Calculations on Al2Ga4P5As (No. 25) (-0.5% uniaxial strain along [010]) with DFT-PBEsol yield a unit-cell parameter a of 3.880 Å, a lattice parameter b of 3.860 Å, a c of 16.48 Å, a density of 3.785 g/cm^3, an average nearest-neighbor distance of 2.367 Å and a shortest center-to-vertex distance in the Ga coordination polyhedron of 2.358 Å.